Simulation summary

Si(110) surface capped with one H per outermost atom and then modified by adding HCl at an areal density of 0.8 nm⁻², recoil ejection of Cl from the surface, single recoil event of 5.128 eV, Cl knocked outward at 0° to the surface normal, starting 0.85 Å below the highest atom, 1 Cl-Si bond to the substrate, 1.25 nm² supercell at 0 K
functional: r2SCAN molecular dynamics
height gained by the chlorine atom after 10.04 fs: 0.51 Å
height gained by the chlorine atom after 21.86 fs: 1.05 Å
height gained by the chlorine atom after 35.03 fs: 1.54 Å
height gained by the chlorine atom after 50.43 fs: 2.01 Å
height gained by the chlorine atom after 72.43 fs: 2.54 Å
height gained by the chlorine atom after 96.63 fs: 3.02 Å

initially clean Al(110) surface with Cl at a coverage of 4.4 × 10¹⁴ cm⁻², recoil ejection of Cl from the surface, 4.973 eV Cl recoil perpendicular to and away from the surface, outermost site, 1 Cl–Al surface bond, cell area 0.90 nm², 0 K, one run
functional: r2SCAN molecular dynamics
height gained by the chlorine atom after 10.17 fs: 0.51 Å
height gained by the chlorine atom after 22.26 fs: 1.04 Å
height gained by the chlorine atom after 36.47 fs: 1.58 Å
height gained by the chlorine atom after 50.37 fs: 2.02 Å
height gained by the chlorine atom after 70.02 fs: 2.55 Å
height gained by the chlorine atom after 92.87 fs: 3.08 Å